First-principles data

the reaction Hf(NH3)Cp2Cl2* → Hf(NH2)Cp2Cl2* + H* on Hf/N-terminated HfN(100) was studied in harmonic transition-state theory on rev-vdW-DF2 (remark: this method missed its lab check on barriers; the barrier may be far too high, as the path may not begin at the reactant's lowest pose; only an estimate, as no saddle converged), where its log₁₀ of the forward rate constant kf (s⁻¹) at 200 °C equals 8.4, its log₁₀ of the forward rate constant kf (s⁻¹) at 300 °C equals 9.2 and its log₁₀ of the forward rate constant kf (s⁻¹) at 400 °C equals 9.7.
Within r2SCAN+rVV10, polar orthorhombic (Pca21) HfO2 with Ti on 12.5% of the cation sites ((111) film at -2% biaxial strain, one quasi-random Hf28Ti4O64 cell, uniform polarization reversal with oxygen crossing the cation planes, through Pbcm) (remark: this method missed its lab check; real films switch at far lower fields) is found to have an intrinsic Ec from the steepest slope of the path (forward) of 14.4 MV/cm and an intrinsic switching field from the maximum slope of the energy path, backward of 14.0 MV/cm.
Within ωB97M-V//ωB97X-D3(BJ), the protonolysis reaction Al(CH₃)₃(g) + HBr(g) → Al(CH₃)₂Br(g) + CH₄(g) is found to have an enthalpy change from reactants to products at 298 K of -172.3 kJ mol⁻¹, a ΔGr at 1 bar and 100 °C of -170.4 kJ mol⁻¹, a ΔGr at 1 bar and 200 °C of -169.9 kJ mol⁻¹, a ΔGr at 1 bar and 300 °C of -169.3 kJ mol⁻¹ and a ΔGr at 1 bar and 400 °C of -168.5 kJ mol⁻¹.
the gas-phase reaction AlH2Me → AlH + CH4 was studied in transition-state theory on ωB97M(2)//PBE0-D3(BJ) (remark: not checked against measurements), where its lg(k∞/s⁻¹) at T = 200 °C equals -22.1, its lg(k∞/s⁻¹) at T = 300 °C equals -15.8 and its lg(k∞/s⁻¹) at T = 400 °C equals -11.4.
Within HSE06 on r2SCAN geometries, an In atom (bonded to 6 O; 2.68 Å from the defect) at an O vacancy holding one H (charge -1; as H on metal; the missing O was bonded to 4 In; nearest metals In at 2.0 Å, In at 2.2 Å, In at 2.3 Å, In at 2.4 Å and Zn at 3.3 Å) in a-InZnO (In:Zn = 5:1) (remark: such values missed their lab check, which had only other elements; a learned potential made the glass; it may ionize in a larger cell; metals trap two of the electrons, and in HSE06 such forms are almost never as stable as charge +1) is found to have a ¹¹⁵In NQCC (C_Q) of -71 MHz.
Within RPBE//rev-vdW-DF2, the reaction MoO2(acac)2* + O* → MoO2(acac)* + CH3C(O)2CHC(CH3)O* on Mo(110) precovered with 4.6 O per nm² (1.75 nm² cell, acac: acetylacetonate) (remark: the barrier may be too high, as the path starts above the reactants' lowest state; the path may rise further; only an estimate, as no saddle converged) is found to have a barrier height from the separately adsorbed reactants of 3.26 eV.
Interstitial Fe in 2H-MoTe2 [P63/mmc] (with the pure elements as reservoirs) was studied in rev-vdW-DF2 with HSE06 band edges (remark: a lower state may be missing; not checked against measurements), where its formation energy (EF = Eg/2) equals 1.14 eV and its stable charge state q at midgap EF equals 1 e.
A surface Si atom (bonded to 4 Co, and to Hf of the adsorbate; 1.5 Å below the adsorbate-free surface's top heavy atom) beside intact adsorbed HfCp(NMe2)3 on clean CoSi₂(111) surface with Si–Co–Si trilayer termination (coverage 0.91 × 10¹⁴ cm⁻²) was studied in PBEsol ΔSCF on r2SCAN+rVV10 geometries (remark: its lab check passed, but had no case like this; partly dissociated, with a bond stretched by over 18%), where its Si 2p3/2 binding energy (referenced to the Fermi level, calibrated to one measured line) equals 99.54 eV and its Si 2p3/2 binding energy shift relative to the substrate peak equals -0.04 eV.
The O–Sc complex (Oᵢ–Sc_Si) in 4H-silicon carbide (lowest-energy configuration for each charge state) was studied in DD-r2SCAN (remark: the spin is unsure; not checked against measurements), where its (+/0) level relative to the valence band maximum equals 0.47 eV, its dε(+1/0)/dP, referenced to the VBM equals 6 meV/GPa and its d(EC − ET)/dp, +1/0 level equals -3 meV/GPa.
A surface O atom (bonded to 2 Zr, and to Ge of the adsorbate; 0.1 Å above the adsorbate-free surface's top heavy atom) beside reacted GeCl4 (split into Cl3Ge (on O and Zr) and Cl (on Zr)) on bare monoclinic ZrO2(-111) (coverage 0.75 per nm²) was studied in r2SCAN ΔSCF on r2SCAN+rVV10 geometries (remark: its lab check passed, but had no case like this; other products may be lower), where its O 1s binding energy (referenced to the vacuum level of the adsorbate-free surface, calibrated to one measured line) equals 536.52 eV, its O 1s binding energy shift relative to the substrate peak equals 1.37 eV, its O 1s XPS shift due to initial-state effects, measured from the substrate's own peak equals 0.93 eV and its O 1s XPS shift due to final-state effects, measured from the substrate's own peak equals 0.44 eV.
the gas-phase dissociative ionization e⁻ + PMe2(NiPr2) → PMe2⁺ + NiPr2 + 2 e⁻ was studied in ωB97M-V//ωB97X-D3(BJ) (remark: not checked against measurements), where its minimum energy thermochemically required for the reaction at 0 K equals 10.74 eV.
One impact of a neutral 25 eV Ar atom on Si(100)-(2×1) with OH- and H-capped dimer ends, the OH ends all on one side of the row (incidence along the normal, b = 0.97 Å to H at height 2.0 Å above the top and b = 0.73 Å to O at height 1.5 Å above the top, aimed 0.1 Å from the highest Si atom, slab at 0 K) was studied in PBEsol on r2SCAN geometries (remark: not checked against measurements; a longer run might end differently; one trajectory, not a mean), where its reaction energy for initial slab + free projectile → relaxed slab + outgoing species at rest equals 3.15 eV.
Cu on Ga's site with added H (charge -1; 3.7 Å into the amorphous InGaZnO4 from the interface; nearest its centre are Cu at 1.0 Å, H at 1.0 Å and O at 1.9 Å) in a stack of amorphous SiO2 on amorphous InGaZnO4 (model 2) was studied in PBEsol on HSE06 geometries (remark: atoms' shifts narrowly missed their lab check; one small model of the interface; includes a wider rearrangement of the stack; a lower structure may be missing), where its change in initial-state O 1s binding energy caused by the defect at one atom 2.9 Å from its centre equals 0.47 eV, its change in initial-state O 1s binding energy caused by the defect at one atom 3.0 Å from its centre equals 0.04 eV, its defect-induced Ga 2p XPS binding energy shift in the initial-state approximation for the one atom of the lower-valued of 2 types located 3.0 Å from the center of the defect equals 0.16 eV, its defect-induced Ga 2p core-level binding energy shift (initial-state approximation, single atom at 3.0 Å from the defect centre, higher-valued of 2 groups there) equals 0.31 eV, its change in initial-state O 1s binding energy caused by the defect at one atom 3.3 Å from its centre equals -0.10 eV and its change in initial-state In 3d binding energy caused by the defect at one atom 3.4 Å from its centre equals -0.20 eV.
the gas-phase dissociation CrCp(NH2)⁺ → CrCp + NH2⁺ was studied in ωB97M-V//ωB97X-D3(BJ) (remark: not checked against measurements), where its D(0 K) equals 8.18 eV.
The reaction O-Zr(NMe2)2(OH)* + H2O → O-Zr(NMe2)(OH)2* + HNMe2 (co-reactant's ligand exchange; following O-H* + Zr(NMe2)4 → O-Zr(NMe2)3* + HNMe2 and then O-Zr(NMe2)3* + H2O → O-Zr(NMe2)2(OH)* + HNMe2; the grafted Zr is bonded to one O and one OH of the surface) on hydroxylated α-cristobalite SiO₂(101) (single silanols, 4.9 OH/nm²) (1.63 nm² supercell) was studied in transition-state theory on RPBE//r2SCAN+rVV10 (remark: r2SCAN+rVV10 missed its lab check on barriers; a barrierless path may exist; a lower path may exist), where its log10 of the number of barrier crossings per second per free site from the gas at 1 Torr and 300 °C equals 0.9, its log10 of the number of barrier crossings per second per free site from the gas at 1 Torr and 400 °C equals 1.2, its log10(k/s⁻¹) from the adsorbed state at 100 °C equals 8.7, its log10(k/s⁻¹) from the adsorbed state at 200 °C equals 9.6 and its log10(k/s⁻¹) from the adsorbed state at 300 °C equals 10.2.
cleavage of Al(C₂H₅)F* into Al(C₂H₅)* + F* on a D0₂₃ ZrAl₃(110) slab terminated by Al was studied in harmonic transition-state theory on optB88-vdW//rev-vdW-DF2 (remark: the same calculation in rev-vdW-DF2 missed its lab check on barriers), where its log₁₀ of the forward rate constant kf (s⁻¹) at 200 °C equals 8.3, its log₁₀ of the forward rate constant kf (s⁻¹) at 300 °C equals 9.2, its log₁₀ of the forward rate constant kf (s⁻¹) at 400 °C equals 9.8 and its log10 of the reverse rate coefficient in s⁻¹ per surface site at 300 °C, for unit coverages of the reacting species equals 10.7.